Simulation summary

tetragonal ordered Sn$_{0.5}$Si$_{0.5}$O$_{2}$ (No. 119) was studied in rigid-ion Morse (force field) (remark: without LO-TO splitting), where its highest phonon wavenumber at q = 0 (without LO–TO splitting) equals 874 cm⁻¹. trigonal hafnium zirconium titanium nitride (HfZrTiN$_{3}$) (No. 156) was studied in PET-MAD-S 1.6 (machine-learned potential) (remark: without LO-TO splitting), where its highest phonon wavenumber at q = 0 (without LO–TO splitting) equals 537 cm⁻¹. tetragonal lead bromide (PbBr$_{2}$) (No. 136) was studied in DFT (r2SCAN) (remark: without LO-TO splitting), where its highest phonon wavenumber at q = 0 (without LO–TO splitting) equals 150 cm⁻¹. Within PET-MAD-S 1.6 (machine-learned potential), rhombohedral ordered Cu$_{3}$Ga$_{0.5}$Al$_{0.5}$F$_{6}$ (No. 166) (remark: without LO-TO splitting) is found to have a highest phonon wavenumber at q = 0 (without LO–TO splitting) of 606 cm⁻¹.